Simulation summary

AM05 predicts that NiSi in Pmmn (+1.5% shear strain between [010] and [100]) has a calculated band gap of 0.0 eV. As measured, unstrained NiSi (Pnma) has a band gap of 0 eV (metallic, no gap). HSE06 gives Bi$_2$NiPd$_8$Pt in C2/m, no. 12 (pressure: 4.5 GPa) a calculated band gap of 0.0 eV.